[HISS] BaSrCdLaTe₄ [P2/m]: computed band-gap energy = 0.00 eV
[MACE-MPA-0 (machine-learned potential)] Pd3Si [Pm-3m] (remark: without LO-TO splitting): ω_max(Γ) = 240 1/cm